Calculated properties

alpha-quartz SiO2, iron interstitial defect (Fe_i), charge +2, spin 2, about C1 symmetry, nucleus: O with 2 Si at 1.66 to 1.67 Å and 1 Fe at 2.25 Å, 2.25 Å from the atom with the most spin by HSE06 -> principal ¹⁷O hyperfine value (smallest in size) -5.97 MHz, principal ¹⁷O hyperfine value (middle in size) -6.29 MHz, principal ¹⁷O hyperfine value (largest in size) -11.8 MHz, core-polarization part of the isotropic ¹⁷O hyperfine coupling 1.01 MHz
monoclinic HfO2 [P21/c, No. 14], niobium substituting for hafnium (Nb_Hf), charge -1, spin 1, about C1 symmetry, nucleus: O with 3 Hf at 2.12 to 2.23 Å and 1 Nb at 2.22 Å, 2.22 Å from the atom with the most spin by HSE06 -> principal ¹⁷O hyperfine value (smallest in size) 1.21 MHz, principal ¹⁷O hyperfine value (middle in size) -3.84 MHz, principal ¹⁷O hyperfine value (largest in size) 4.07 MHz, core-polarization part of the isotropic ¹⁷O hyperfine coupling 1.02 MHz